We ran DFT (PBEsol) on MoAl5 (R-3c) and found that its density of states within about 0.4 eV of the Fermi level is 0.249 states/eV per atom.
When Sn2Si4C5Ge (P3m1) (-3% (0001) biaxial strain) is calculated with rev-vdW-DF2, the density of states within about 0.4 eV of the Fermi level is 0.137 states/eV per atom, the energy relative to the unstrained cell is 32.67 meV/atom and the mean in-plane stress, positive in tension is -13.09 GPa.
We ran DFT-LDA on Hf3Zr3SiC2N3 (Cm) (+0.8% (001) biaxial strain) and found that its density of states within about 0.4 eV of the Fermi level is 0.283 states/eV per atom.
We ran DFT (PBEsol) on HfZr2Ta3N6 (Pmm2) (-1% (010) biaxial strain) and found that its density of states within about 0.4 eV of the Fermi level is 0.358 states/eV per atom.
When Ni8GeSi3 (Imm2) (P = 6 GPa) is calculated with rev-vdW-DF2, the density of states within about 0.4 eV of the Fermi level is 0.492 states/eV per atom.
We ran vdW-DF2 on Co2Ge (Pnma) (-2% biaxial strain in the (010) plane) and found that its density of states within about 0.4 eV of the Fermi level is 0.956 states/eV per atom, its spin polarisation near the Fermi level is -21.07 % and its largest spin moment on one atom is 0.640 μB.
When ZrAl5C6 (C2/m) (under +1.5% shear between [010] and [001]) is calculated with DFT (PBE), the density of states within about 0.4 eV of the Fermi level is 0.527 states/eV per atom, the energy relative to the unstrained cell is 0.439 meV/atom and the shear stress is 0.885 GPa.
When Ti3Co2Ni2Si5 (Pmm2) (+3% (001) biaxial strain) is calculated with WC, the density of states within about 0.4 eV of the Fermi level is 0.464 states/eV per atom.
We ran DFT-LDA on Al2B4N3P3 (Cm) (-1% (001) biaxial strain) and found that its density of states within about 0.4 eV of the Fermi level is 0.090 states/eV per atom.
We ran DFT (PBE) on Ta5Ge3 (I4/mcm) (-1% (001) biaxial strain) and found that its density of states within about 0.4 eV of the Fermi level is 0.380 states/eV per atom, its energy relative to the unstrained cell is 4.089 meV/atom and its mean in-plane stress, positive in tension is -3.843 GPa.
When Ni2AuIn3 (Cccm) is calculated with r2SCAN meta-GGA, the density of states within about 0.4 eV of the Fermi level is 0.421 states/eV per atom.
We ran DFT (PBE) on Nb4AlC3 (P63/mmc) (-0.75% biaxial strain in the (11-20) plane) and found that its density of states within about 0.4 eV of the Fermi level is 0.297 states/eV per atom, its energy relative to the unstrained cell is 2.149 meV/atom and its mean in-plane stress, positive in tension is -3.387 GPa.
We ran PBE+rVV10L on Bi2SbSe3 (P3m1) (on the lattice of Bi2SbTe3) and found that its density of states within about 0.4 eV of the Fermi level is 0.154 states/eV per atom.
We ran DFT (PBE) on IrCo4Al7 (Pmmm) (biaxially strained by +1% in the (001) plane, cell otherwise fixed) and found that its density of states within about 0.4 eV of the Fermi level is 0.648 states/eV per atom, its energy relative to the unstrained cell is 3.380 meV/atom and its mean in-plane stress, positive in tension is 3.650 GPa.
We ran r2SCAN meta-GGA on Cu6Al5 (C2/c) and found that its density of states within about 0.4 eV of the Fermi level is 0.324 states/eV per atom.
When WMo7Ir5Pt3 (Pm) (+1% uniaxial strain along [001]) is calculated with r2SCAN+rVV10, the density of states within about 0.4 eV of the Fermi level is 0.563 states/eV per atom, the energy relative to the unstrained cell is 2.041 meV/atom and the uniaxial stress, positive in tension is 4.459 GPa.
When HfRu3AlN3 (P-6m2) is calculated with r2SCAN meta-GGA, the density of states within about 0.4 eV of the Fermi level is 0.447 states/eV per atom.
We ran LAK on TaSi5C3Ge3 (Cm) and found that its density of states within about 0.4 eV of the Fermi level is 0.271 states/eV per atom.
We ran DFT (PBEsol) on TiMo3S8 (P-6m2) (remark: doubtful: the average over energy may be far from the value at the Fermi level itself, and can even change the other way) and found that its density of states within about 0.4 eV of the Fermi level is 0.136 states/eV per atom.
When HfZr3Cu2 (P2/m) (under +4.5% shear between [001] and [010]) is calculated with r2SCAN meta-GGA, the density of states within about 0.4 eV of the Fermi level is 0.617 states/eV per atom.
We ran DFT (PBE) on CoNi3Si8 (Cmmm) and found that its density of states within about 0.4 eV of the Fermi level is 0.193 states/eV per atom.
When Nb5Cu4Si4 (I4/m) is calculated with DFT (PBE), the density of states within about 0.4 eV of the Fermi level is 0.349 states/eV per atom.
When Li2CaSi (Fm-3m) is calculated with TPSS (remark: doubtful), the density of states within about 0.4 eV of the Fermi level is 0.059 states/eV per atom.
When Fe3Pd4Ni2Si3 (P-3m1) (on the lattice of Fe3Co4Ni2Si3) is calculated with DFT (PBE) (remark: doubtful: the average over energy may be far from the value at the Fermi level itself, and can even change the other way), the density of states within about 0.4 eV of the Fermi level is 0.697 states/eV per atom.
When W3ZrS6Se2 (Imm2) is calculated with GFN1-xTB (tight binding), the density of states within about 0.4 eV of the Fermi level is 0.341 states/eV per atom.
When Nb3GeO8 (P4/mmm) is calculated with DFT (PBE) (remark: doubtful), the density of states within about 0.4 eV of the Fermi level is 0.382 states/eV per atom.
We ran r2SCAN+rVV10 on TiTaNb2Ir8 (R3m) (on the lattice of TiTaNb2Co8) and found that its density of states within about 0.4 eV of the Fermi level is 0.819 states/eV per atom.
When La3Fe2AlO9 (Cmmm) is calculated with LAK, the density of states within about 0.4 eV of the Fermi level is 0.132 states/eV per atom, the spin polarisation near the Fermi level is -16.65 % and the largest spin moment on one atom is 4.115 μB.
We ran DFT-LDA on molybdenum monocarbide (P63/mmc) (in the unit cell of MoN) (remark: doubtful: the average over energy may be far from the value at the Fermi level itself, and can even change the other way) and found that its density of states within about 0.4 eV of the Fermi level is 0.345 states/eV per atom.
When HfSeTe (P3m1) is calculated with optB86b-vdW, the density of states within about 0.4 eV of the Fermi level is 0.208 states/eV per atom.
When beta-copper(II) diphosphate (P = 12 GPa) is calculated with PBEsol+D3(BJ), the density of states within about 0.4 eV of the Fermi level is 0.252 states/eV per atom, the spin polarisation near the Fermi level is -43.29 % and the largest spin moment on one atom is 0.621 μB.
When InB7N8 (P-6m2) is calculated with PBE+D3(BJ) (remark: doubtful), the density of states within about 0.4 eV of the Fermi level is 0.061 states/eV per atom.